Computed values

adsorbed SiH3F on Si–Ti-terminated C54-TiSi2(131) (lattice constants ordered a < b < c) by r2SCAN+rVV10//rev-vdW-DF2 (remark: the same calculation in rev-vdW-DF2 missed its lab check) → energy of adsorption (negative = exothermic) -1.41 eV, E_f [HF(g)/SiH4(g)/H2(g) reference] -2.57 eV